amorphous InGaZnO4 (a-InGaZnO4), Ga atom (bonded to 4 O; 3.45 Å from the defect) at an O vacancy (charge 0; the missing O was bonded to 1 In, 1 Ga and 1 Zn; nearest metals Ga at 1.8 Å, In at 2.1 Å, Zn at 2.4 Å, Ga at 2.8 Å and Ga at 3.2 Å) / HSE06 on r2SCAN geometries (remark: such values missed their lab check; a learned potential made the glass; it may ionize in a larger cell) / C_Q(⁷¹Ga): 18.3 MHz
non-crystalline In–Ga–Zn oxide with [In]:[Ga]:[Zn] = 1:3:2, Ga atom (bonded to 4 O; 3.34 Å from the defect) at interstitial H (charge +1; as a hydroxyl; nearest metals Zn at 2.4 Å, Ga at 2.4 Å, In at 2.7 Å, Zn at 3.1 Å and In at 3.1 Å) / HSE06 on r2SCAN geometries (remark: such values missed their lab check; a learned potential made the glass) / C_Q(⁷¹Ga): -21.6 MHz
amorphous Ga2O3 (a-Ga2O3), Ga atom (bonded to 4 O; 3.20 Å from the defect) at interstitial H (charge -1; as H on metal; nearest metals Ga at 1.6 Å, Ga at 2.0 Å, Ga at 2.7 Å, Ga at 2.8 Å and Ga at 3.2 Å) / HSE06 on r2SCAN geometries (remark: such values missed their lab check; a learned potential made the glass; usually not the lowest form at this charge) / C_Q(⁷¹Ga): 17.7 MHz